r2SCAN+rVV10 run on bare W(110), reaction SiMe2Cl2 → SiC2H6* + Cl* + Cl* (in which further bonds part too; SiMe2Cl2 = dichlorodimethylsilane), 1.13 nm² cell (remark: this method missed its lab check on barriers) finished: activation barrier (from the adsorbed state) = 0.39 eV, transition-state energy (relative to the separated reactants) = -0.45 eV
rev-vdW-DF2//r2SCAN+rVV10 run on alpha-cristobalite SiO2 (101) surface, single silanol coverage 4.9 /nm², reaction O-H* + Hf(MeCp)2Me(OMe) → O-Hf(MeCp)2Me* + MeOH (first ligand exchange), 1.63 nm² cell (remark: r2SCAN+rVV10 missed its lab check on barriers) finished: activation barrier (from the adsorbed state) = 0.39 eV, transition-state energy (relative to the separated reactants) = -0.59 eV, reverse barrier (from the adsorbed products) = 0.68 eV, overall barrier (largest rise from any state to a later one, desorption included) = 0.69 eV
RPBE//r2SCAN+rVV10 run on otherwise clean Si(001)-2×1, reaction H* + H* → H2(g) (recombinative desorption) at the two atoms of one dimer (Ge-H and Ge-H), 2.36 nm² cell (remark: r2SCAN+rVV10 missed its lab check on barriers; a higher saddle may lie on the way; other bonds change too; the surface rearranged as it relaxed) finished: activation barrier = 1.83 eV, reverse barrier (from the adsorbed products) = 0.99 eV
RPBE//r2SCAN+rVV10 run on hydroxylated h-La2O3(0001) with 10.0 OH/nm², reaction O-H* + O-Hf(NMe2)3* → (O)2Hf(NMe2)2* + HNMe2 (later ligand exchange; following O-H* + Hf(NMe2)4 → O-Hf(NMe2)3* + HNMe2; the grafted Hf is bonded to one O and two OH of the surface), 1.20 nm² cell (remark: r2SCAN+rVV10 missed its lab check on barriers) finished: activation barrier = 0.18 eV, reverse barrier (from the adsorbed products) = 0.81 eV, overall barrier (largest rise from any state to a later one, desorption included) = 0.18 eV
RPBE//r2SCAN+rVV10 run on H-passivated Si(001)-(2×1) with rebonded SB step edges, reaction SiCl2(g) + H* → SiHCl2* (insertion in a surface bond) at a surface Si atom that is rebonded to a step, 4.73 nm² cell (remark: not checked against measurements) finished: activation barrier (from the adsorbed state) = 0.34 eV, transition-state energy (relative to the separated reactants) = 0.54 eV, reverse barrier = 1.74 eV, overall barrier (largest rise from any state to a later one) = 0.54 eV
r2SCAN+rVV10 run on 4H-SiC(0001), with one H on each top Si atom, etch step (*C)3SiH + NF2(g) → (*C)3Si• + NHF2(g) (NF2• taking H), 0.98 nm² cell (remark: this method missed its lab check on barriers; on the hexagonally stacked one of this polytype's two terraces; semilocal DFT tends to lower or remove radicals' barriers) finished: activation barrier (from the adsorbed state) = 0.71 eV, transition-state energy (relative to the separated reactants) = 0.60 eV, reverse barrier (from the adsorbed products) = 0.14 eV, overall barrier (largest rise from any state to a later one, desorption included) = 0.81 eV
r2SCAN+rVV10 run on amorphous Al2O3 with 7.2 OH per 100 Å² of surface, reaction O-H* + Mo(PhEt)2 → O-Mo(PhEt)(PhEt·H)* (Mo(PhEt)2 = bis(ethylbenzene)molybdenum) at a full inhibitor layer of (dimethylamino)trimethylsilane (bound by SiMe3(NMe2) + H* → SiC3H9* + C2H7N; 2.7 per nm²), less one molecule per cell,, 1.11 nm² cell (remark: not checked against measurements; crowded by its periodic images; one patch of a glass that a learned potential made; the slab has a lower form) finished: activation barrier (from the adsorbed state) = 1.72 eV
HSE06-D3(BJ)//r2SCAN+rVV10 run on hydroxylated monoclinic HfO2(-111), with 2.3 terminal OH and 2.3 bridging OH per nm², reaction O-Hf(C5H5)(NMe2)2* + O3 → O-Hf(C5H5)(NMe2)(NMeCH2-OOOH)* (oxidant's insertion; following O-H* + HfCp(NMe2)3 → O-Hf(C5H5)(NMe2)2* + HNMe2; the grafted Hf is bonded to two O of the surface), 1.31 nm² cell (remark: not checked against measurements; a barrierless path may exist; a higher saddle may lie on the way; an electron probably moves on adsorption; one determinant describes ozone poorly; the surface has already gained unpaired spins) finished: activation barrier (from the adsorbed state) = 1.24 eV
rev-vdW-DF2//r2SCAN+rVV10 run on amorphous Si3N4 with 4.3×10¹⁴ cm⁻² NH2 and 4.3×10¹⁴ cm⁻² NH, reaction N-H* + Ru(EtCp)(dmpd) → N-Ru(EtCp)* + Hdmpd (Ru(EtCp)(dmpd) = (2,4-dimethylpentadienyl)(ethylcyclopentadienyl)ruthenium) at a full inhibitor layer of acetylacetone (enol) (bound by Hacac + NH2* → C5H7O2* + NH3; 3.4 per nm²), less one molecule per cell,, 1.16 nm² cell (remark: not checked against measurements; a higher saddle may lie on the way; crowded by its periodic images; from a constrained structure, not a true saddle; its edge-sharing tetrahedra may be unusually reactive; one patch of a glass that a learned potential made; the constraint may raise the top; the slab has a lower form) finished: activation barrier (from the adsorbed state) = 2.96 eV
r2SCAN+rVV10 run on F-covered monoclinic ZrO2(-111), 18.0 F atoms/nm², ligand transfer F* + SiHCl(CH3)2 → Cl* + SiHF(CH3)2, which hands Cl to a top Zr atom (originally bonded to 5 F and 3 O), 1.33 nm² cell (remark: this method missed its lab check on barriers; a lower path may exist; the starting site has a lower form; the surface is metastable, as it has a lower form) finished: activation barrier (from the adsorbed state) = 1.61 eV, transition-state energy (relative to the separated reactants) = 0.95 eV, reverse barrier (from the adsorbed products) = 0.55 eV
HSE06-D3(BJ)//r2SCAN+rVV10 run on Ge(100)-(2×1):H with one H per dimer atom, reaction Ge-H* + SiH3Me → Ge-SiH2Me* + H2 (SiH3Me = methylsilane), 1.28 nm² cell (remark: r2SCAN+rVV10 missed its lab check on barriers; other bonds change too) finished: activation barrier (from the adsorbed state) = 1.72 eV, transition-state energy (relative to the separated reactants) = 1.34 eV
ωB97M-V//r2SCAN+rVV10 run on a-MoO3 surface (4.1 OH nm⁻²) representing the native oxide of molybdenum, reaction OH* + EtOH → OEt* + H2O (EtOH = ethanol), 1.46 nm² cell (remark: r2SCAN+rVV10 missed its lab check on barriers; one patch of a glass that a learned potential made) finished: activation barrier (from the adsorbed state) = 1.04 eV, transition-state energy (relative to the separated reactants) = 0.02 eV
r2SCAN+rVV10 run on bare NiSi(010), in the setting Pnma, whose b is the shortest axis, etch step CHF3(g) → CHF2 (on 1 Si) + F (on 1 Si) (CHF3 breaking its C-F bond), 1.13 nm² cell (remark: not checked against measurements; a structure isn't fully relaxed; the surface is metastable, as it has a lower form) finished: activation barrier (from the adsorbed state) = 0.78 eV, transition-state energy (relative to the separated reactants) = 0.51 eV, reverse barrier = 3.01 eV, overall barrier (largest rise from any state to a later one) = 0.78 eV
rev-vdW-DF2//r2SCAN+rVV10 run on Co(0001) bearing 1.2 terrace Cl per nm², etch step *CoCl2 + *Cl → CoCl3(g) (the Co is an adatom, and takes Cl from the terrace), 0.84 nm² cell (remark: not checked against measurements; a higher saddle may lie on the way; the saddle may be that of another motion) finished: activation barrier = 0.47 eV, reverse barrier (from the adsorbed products) = 0.13 eV
ωB97M-V//r2SCAN+rVV10 run on otherwise clean (10-10)-oriented GaN surface, reaction CH3* + H* → CH4(g) (recombinative desorption) at two top atoms that surface each other across a trough (Ga-CH3 and N-H), 1.32 nm² cell (remark: r2SCAN+rVV10 missed its lab check on barriers) finished: activation barrier = 1.74 eV, reverse barrier (from the adsorbed products) = 0.84 eV
r2SCAN on r2SCAN+rVV10 geometries run on hydrogenated amorphous silicon, with 10% H (modelled as H12Si108), reaction Si-Si + H2O → Si-OH + H-Si of one molecule with one Si-Si bond, mean over 3 typical bonds (remark: barely checked against measurements; a learned potential made the glass; probably about 0.2 eV too low, to judge by coupled cluster on molecules; many such bonds gave no path; at some sites a higher saddle may lie on the way) finished: activation barrier (from the molecule's lowest state beside the bond) = 1.02 eV
r2SCAN on r2SCAN+rVV10 geometries run on amorphous Ta2O5, reaction Ta-O + HF → Ta-F + H-O of one molecule with one Ta-O bond, at the bond with the lowest transition state found (remark: barely checked against measurements; a learned potential made the glass; probably about 0.2 eV too low, to judge by coupled cluster on molecules; the search is unsure in glasses with a metal; the molecule may have easier ways to react; the attacked bond doesn't fully break; includes the molecule's move from another atom, where it may react more easily) finished: activation barrier (from the molecule's lowest state beside the bond) = 0.02 eV
rev-vdW-DF2//r2SCAN+rVV10 run on adsorbate-free Si(001)-(2×1) with one Ga atom immediately below the reaction site, reaction BH3(g) → BH2* + H* (dissociative adsorption) at the two atoms of one dimer (bare Si and bare Si), 2.36 nm² cell (remark: r2SCAN+rVV10 missed its lab check on barriers) finished: activation barrier (from the adsorbed state) = 0.10 eV, transition-state energy (relative to the separated reactants) = -1.85 eV, reverse barrier = 0.02 eV
optB88-vdW//r2SCAN+rVV10 run on clean TiN(100) surface, reaction WCl5 → WCl4* + Cl* at a full inhibitor layer of acetic acid (bound by AcOH → C2H3O2* + ½ H2; 5.6 per nm²), 1.78 nm² cell (remark: not checked against measurements; a higher saddle may lie on the way; the adsorbed precursor is ionized, so this holds only at about one per cell) finished: activation barrier (from the adsorbed state) = 2.91 eV
HSE06-D3(BJ)//r2SCAN+rVV10 run on SrO termination of the clean tetragonal SrTiO3(001) surface, etch step *Sr + *OH + HF(g) → *Sr-F + H2O(g) (HF turning OH into H2O, with its F going to Sr; once the site has reacted with 1 HF), 1.21 nm² cell (remark: not checked against measurements; a higher saddle may lie on the way; a lower path may exist; the saddle covers only a later part of the step) finished: activation barrier (from the start of the path) = 0.25 eV, transition-state energy (relative to the separated reactants) = -1.03 eV, overall barrier (largest rise from any state to a later one, desorption included) = 0.99 eV
rev-vdW-DF2//r2SCAN+rVV10 run on bare Ir(111), reaction NMe2* → MeN=CH2* + H* (ligand's decomposition on a metal; following HNMe2 → NMe2* + H), 1.02 nm² cell finished: activation barrier = 0.42 eV, reverse barrier = 0.72 eV
rev-vdW-DF2//r2SCAN+rVV10 run on bare Nb(110) surface, etch step CH3Cl(g) → CH3 (on 3 Nb) + Cl (on 3 Nb) (CH3Cl breaking its C-Cl bond), 1.23 nm² cell (remark: not checked against measurements; a structure isn't fully relaxed) finished: activation barrier (from the adsorbed state) = 0.05 eV, transition-state energy (relative to the separated reactants) = -0.68 eV, reverse barrier = 3.00 eV
optB88-vdW//r2SCAN+rVV10 run on Cu2O(100) with 5.6 bridging OH per nm² (a model of copper's native oxide), reaction O-H* + HfCp(OMe)3 → O-Hf(C5H5)(OMe)2* + MeOH (HfCp(OMe)3 = (cyclopentadienyl)trimethoxohafnium), 1.43 nm² cell (remark: r2SCAN+rVV10 missed its lab check on barriers) finished: activation barrier (from the adsorbed state) = 0.21 eV, transition-state energy (relative to the separated reactants) = -1.02 eV
r2SCAN+rVV10 run on H-covered Si0.25Ge0.75(001)-(2×1) under −3.0% epitaxial strain, commensurate with Si, reaction H* + H* → H2(g) (recombinative desorption) at the two atoms of one dimer (Si-H and Si-H), 2.36 nm² cell (remark: this method missed its lab check on barriers; one random arrangement of the alloy) finished: activation barrier = 2.67 eV, reverse barrier (from the adsorbed products) = 0.54 eV